First-principles data

Task: estimate the MS2 result for BAl3P2As2 in No. 25 (remark: doubtful: it includes the strain energy of another functional's geometry).
Answer: formation energy from the elements -0.4 eV atom⁻¹

Q: What does GGA-PBE give for LiHo4Fe4Cu3 in No. 186?
A: The formation energy from the elements is 0.1 eV atom⁻¹.

Task: estimate the GGA-PBEsol result for Ca3MnReSe7 in No. 107.
Answer: formation energy from the elements -0.8 eV atom⁻¹

Q: What does GGA-PBE give for WRu3 in No. 47 (remark: doubtful: it includes the strain energy of another functional's geometry)?
A: The formation energy from the elements is 0.1 eV atom⁻¹.

Task: estimate the LDA result for HfWSi4 in No. 22.
Answer: formation energy from the elements -0.5 eV atom⁻¹

Task: estimate the SCAN result for RhCuAl2 in No. 225 (remark: doubtful: it includes the strain energy of another functional's geometry).
Answer: formation energy from the elements -0.8 eV atom⁻¹

Q: What does LDA give for PdAl2Si2 in No. 164?
A: The formation energy from the elements is -0.1 eV atom⁻¹.

Q: What does r²SCAN give for LaTaO4 in P-4m2?
A: The formation energy from the elements is -3.2 eV atom⁻¹.

Q: What does GGA-PBEsol give for MgScSe2I in No. 119?
A: The formation energy from the elements is -1.2 eV atom⁻¹.

Task: estimate the GGA-PBE result for B1 YTe.
Answer: formation energy from the elements -1.3 eV atom⁻¹

Task: estimate the PET-MAD-S 1.6 (machine-learned potential) result for AgAu2 in I4/mmm.
Answer: formation energy from the elements 0.0 eV atom⁻¹

Q: What does PET-OMat-S (machine-learned potential) give for ZrWS8 in P422?
A: The formation energy from the elements is -0.5 eV atom⁻¹.